First-principles data

| Crystal | System | Method | Remark | Interatomic distance between bonded Cl and H atoms [Å] | Interatomic distance between bonded Cl and Hf atoms [Å] | r(H···Cl) as hydrogen-bond donor [Å] |
|---|---|---|---|---|---|---|
| Cl-covered m-HfO₂(1̄11) surface with 2.3 nm⁻² terminal and 6.9 nm⁻² bridging Cl | surface Cl atom (bonded to H and Hf; donating an H bond to Cl; 0.9 Å above the adsorbate-free surface's top heavy atom) beside reacted HF (split into F (on Hf) and H (on Cl)), adsorbed at a surface density of 0.76 × 10¹⁴ per cm² | r2SCAN+rVV10 | other products may be lower | 1.34 | 3.05 | 1.99 |